Simulation summary

DFT (LDA) run on Ge2Si (space group Pmn21), uniaxial strain ε = -1.5% along [001] (remark: doubtful) finished: strain energy = 1.659 meV per atom
r2SCAN+rVV10 run on GaBAsP (space group R3m), +1.5% strain along the [1-100] axis, no transverse cell relaxation finished: strain energy = 2.394 meV per atom, uniaxial stress (+ tensile, − compressive) = 3.051 GPa